Computed values

[rev-vdW-DF2] α-cristobalite SiO2(101) with 4.9 single silanols per nm², band of the Si-O stretch of O bonded to Mo and Si (mixed with the Mo-O stretch of O bonded to Mo and Si; one mode per cell) at the reacting site after the step O-MoOCl3* + NH3 → O-MoOCl2(NH2)* + HCl (earlier: MoOCl4 binds at O-H and loses Cl as HCl), 1.6 nm² cell (remark: not checked against measurements; the product may have lower forms): per-cell infrared absorption intensity for light polarized normal to the surface = 150 km/mol
[rev-vdW-DF2] otherwise H-covered Si(001)-2×1, band of the umbrella of GeH3 bonded to Sn (one mode per cell) at the reacting site after the step Ge2H6(g) → GeH3* + GeH3* (at the two atoms of one dimer (bare Si and bare Sn)), 2.4 nm² cell (remark: not checked against measurements; the product may have lower forms): per-cell infrared absorption intensity for light polarized normal to the surface = 73 km/mol
[DFT (PBEsol)] m-HfO2(001), aminated, with bridging NH2 and bridging OH densities of 3.8 and 3.8 per nm² respectively, band of the O-H stretch of hydrogen-bonded OH bonded to two Hf and Mo (one mode per cell) at the reacting site after the step N-H* + MoO2Cl2 → N-MoO2Cl* + HCl, simulation cell of 1.1 nm² (remark: not checked against measurements; the product may have lower forms; rough, from few k-points): in-plane infrared intensity I_x + I_y per cell = 360 km/mol
[rev-vdW-DF2] Ir(111) with no preadsorbed species, band of the skeletal bend at CH bonded to two C, Ir and Pt (the higher in wavenumber of 2 such; one mode per cell) at the reacting site after the step Pt(MeCp)Me3 → C9H15Pt* + H* (Pt(MeCp)Me3 dissociates at a C-H bond of the ring's methyl), simulation cell of 1.0 nm² (remark: not checked against measurements; the product may have lower forms): per-cell infrared absorption intensity for light polarized normal to the surface = 1.3 km/mol
[DFT (PBEsol)] Ru(0001) with no preadsorbed species, band of the symmetric Ru-B stretch of B bonded to three Ru (one mode per cell) at the reacting site after the step BH3 → BH2* + H*, simulation cell of 1.0 nm² (remark: not checked against measurements; the product may have lower forms): per-cell infrared absorption intensity for light polarized normal to the surface = 0.0 km/mol
[rev-vdW-DF2] pristine β-Si3N4(0001), band of the rock of CH3 bonded to Si (the highest in wavenumber of 3 such; one mode per cell) at the reacting site after the step SiMe3(NMe2) → SiMe3* + NMe2*, simulation cell of 1.5 nm² (remark: not checked against measurements; the product may have lower forms): per-cell infrared absorption intensity for light polarized normal to the surface = 18 km/mol
[r2SCAN+rVV10] amorphous InGaZnO4 with 6.9 OH/nm², band of the Ga-O stretch of OH bonded to Ga (one mode per cell) at the reacting site after the step O-AlCl2* + H2O → O-AlCl(OH)* + HCl (earlier: AlCl3 monomer binds at O-H and loses Cl as HCl), simulation cell of 1.2 nm² (remark: not checked against measurements; one small patch, and a learned potential made the glass; noisy force constants; the product may have lower forms): per-cell infrared absorption intensity for light polarized normal to the surface = 6.1 km/mol